CsO (space group Immm), +1.2% biaxial strain in the (001) plane
functional: r2SCAN meta-GGA
longest O–neighbour distance in the first coordination sphere: 1.512 Å
out-of-plane strain ε⊥ for the (001) orientation: -0.585 %

Si2N2O (space group Cmc21), at 3 GPa
functional: DFT (PBEsol)
longest O–neighbour distance in the first coordination sphere: 1.630 Å
volumetric change: -2.506 %